{"formula": "VCr2", "sg": "I4/mmm", "case": "(001) surface, 17.2 Å film", "xc": "DFT-r2SCAN", "remark": "doubtful", "net magnetic moment [μB/atom]": 0.37}
{"formula": "LuCoH3", "sg": "Cmcm", "case": "(100) surface, 3.5 Å film", "xc": "WC", "net magnetic moment [μB/atom]": 0.20}
{"formula": "(001)-oriented CrPd₃Au surface", "sg": "C2/c", "case": "9.0 Å thin film", "xc": "DFT-HSE06", "remark": "not the ground state", "net magnetic moment [μB/atom]": 0.82}
{"formula": "RbNiBr3", "sg": "P63/mmc", "case": "(10-10) surface, 18.8 Å film", "xc": "DFT-r2SCAN", "remark": "not the ground state", "net magnetic moment [μB/atom]": 0.40}
{"formula": "Li₂ReBr₆", "sg": "P3̄1m", "xc": "rVV10", "remark": "not the ground state", "net magnetic moment [μB/atom]": 0.33}
{"formula": "(100)-oriented Mn₂AlSi surface", "sg": "I4/mmm", "case": "3.7 Å thin film", "xc": "SOGGA", "net magnetic moment [μB/atom]": 1.51}
{"formula": "Co₂CrS₄", "sg": "P4̄2m", "xc": "r2SCAN+rVV10", "remark": "doubtful", "net magnetic moment [μB/atom]": 0.51}
{"formula": "MnCoGe", "sg": "P6₃/mmc", "xc": "PBEsol+SOC", "net magnetic moment [μB/atom]": 0.95, "measured": "saturation moment per atom 0.92 μB (Ni2In type, approximate)"}